Calculated properties

gas-phase reaction Ti(tBu)(OMe)3 → Ti(OMe)3 + tBu by a collision-limit estimate on PBE0-D3(BJ) (remark: not checked against measurements) -> log10 of an upper bound on the high-pressure rate constant in s⁻¹ (200 °C) 1.0, log10 of an upper bound on the high-pressure rate constant in s⁻¹ (300 °C) 4.6, log10 of an upper bound on the high-pressure rate constant in s⁻¹ (400 °C) 7.2
gas-phase reaction SnCp2 → SnCp + Cp by a collision-limit estimate on PBE0-D3(BJ) (remark: not checked against measurements) -> log10 of an upper bound on the high-pressure rate constant in s⁻¹ (200 °C) -9.0, log10 of an upper bound on the high-pressure rate constant in s⁻¹ (300 °C) -3.8, log10 of an upper bound on the high-pressure rate constant in s⁻¹ (400 °C) -0.2
the gas-phase reaction ReBr(CO)5 → Re(CO)5 + Br by a collision-limit estimate on ωB97M(2)//PBE0-D3(BJ) (remark: not checked against measurements) -> log10 of an upper bound on the high-pressure rate constant in s⁻¹ (200 °C) -18.9, log10 of an upper bound on the high-pressure rate constant in s⁻¹ (300 °C) -12.7, log10 of an upper bound on the high-pressure rate constant in s⁻¹ (400 °C) -8.2
the gas-phase reaction Co(SiH3)(CO)4 → Co(SiH3)(CO)3 + CO by a collision-limit estimate on ωB97M(2)//PBE0-D3(BJ) (remark: not checked against measurements) -> log10 of an upper bound on the high-pressure rate constant in s⁻¹ (200 °C) -0.2, log10 of an upper bound on the high-pressure rate constant in s⁻¹ (300 °C) 3.0, log10 of an upper bound on the high-pressure rate constant in s⁻¹ (400 °C) 5.3
the gas-phase reaction CrBr2 → CrBr + Br by a collision-limit estimate on ωB97M(2)//PBE0-D3(BJ) (remark: not checked against measurements) -> log10 of an upper bound on the high-pressure rate constant in s⁻¹ (200 °C) -19.7, log10 of an upper bound on the high-pressure rate constant in s⁻¹ (300 °C) -13.5, log10 of an upper bound on the high-pressure rate constant in s⁻¹ (400 °C) -9.2
the gas-phase reaction Sc(OiPr)3 → Sc(OiPr)2 + OiPr by a collision-limit estimate on PBE0-D3(BJ) (remark: not checked against measurements) -> log10 of an upper bound on the high-pressure rate constant in s⁻¹ (200 °C) -31.9, log10 of an upper bound on the high-pressure rate constant in s⁻¹ (300 °C) -23.0, log10 of an upper bound on the high-pressure rate constant in s⁻¹ (400 °C) -16.8
the gas-phase reaction HfCl3(SMe) → HfCl3 + SMe by a collision-limit estimate on CCSD(T)//PBE0-D3(BJ) (remark: not checked against measurements) -> log10 of an upper bound on the high-pressure rate constant in s⁻¹ (200 °C) -22.8, log10 of an upper bound on the high-pressure rate constant in s⁻¹ (300 °C) -15.7, log10 of an upper bound on the high-pressure rate constant in s⁻¹ (400 °C) -10.6
gas-phase reaction Zr(tBu)(OMe)3 → Zr(OMe)3 + tBu by a collision-limit estimate on ωB97M-V//PBE0-D3(BJ) (remark: not checked against measurements) -> log10 of an upper bound on the high-pressure rate constant in s⁻¹ (200 °C) -7.1, log10 of an upper bound on the high-pressure rate constant in s⁻¹ (300 °C) -2.3, log10 of an upper bound on the high-pressure rate constant in s⁻¹ (400 °C) 1.1